DFT results

At the PBEsol level, orthorhombic AsC$_2$SeSn$_4$ (Amm2, orthorhombic) shows a cell length a of 12.93 Å, a lattice parameter b of 3.627 Å, a c of 6.291 Å, a ρ of 7.350 g/cm^3, a nearest-neighbor distance averaged over all atoms of 2.545 Å and an avg. distance from As to its 6 NNs of 2.815 Å.